We ran ωB97X-D3(BJ) on gaseous MnCl(CO)5⁺ (doublet, cation of: pentacarbonylchloromanganese) (remark: a ground state's spin is unsure) and found that its ∠(C–Mn–Cl)_max is 180 degrees.